First-principles data

Mg$_5$Ni$_2$O$_8$ [No. 2] | r2SCAN+U | E$_{form}$: -2.34 eV per atom
Mn$_4$Rh$_5$As [No. 83] | DFT-r2SCAN | E$_{form}$: -0.47 eV per atom
ordered Cs$_{0.5}$K$_{0.5}$F [No. 227] | r2SCAN+rVV10 | E$_{form}$: -2.92 eV per atom
Cs2MnF5 [Cmc21] | r2SCAN+U+rVV10 | E$_{form}$: -2.99 eV per atom
InF [No. 129], spin-paired calculation | r2SCAN+U | E$_{form}$: -1.87 eV per atom
CaCdO2 [Pmmn] | DFT-HSE06 | E$_{form}$: -2.03 eV per atom
VCoGa$_8$ [No. 74] | DFT-r2SCAN | E$_{form}$: -0.16 eV per atom
RbAg [No. 221] | DFT-PBE | E$_{form}$: 0.10 eV per atom